Computed values

At the the learned potential PET-MAD (on structures that it relaxed and DFT didn't) level, tetragonal AgCuBr2 (I-42d) (ion: Ag, by: vacancy) shows a migration barrier for Ag by vacancies, by a learned potential of 0.09 eV and a migration barrier for Ag by vacancies in all three directions, by a learned potential of 0.17 eV.